Task: estimate the r2SCAN result for Sn4As3 (R-3m, #166) (remark: the same as without the splitting, since it is a metal in r²SCAN).
Answer: frequency of the highest optical mode at Γ with LO–TO splitting 171 cm^-1

Q: What does PBEsol give for rocksalt TiN (remark: the same as without the splitting, since it is a metal in PBEsol)?
A: The frequency of the highest optical mode at Γ with LO–TO splitting is 536 cm^-1.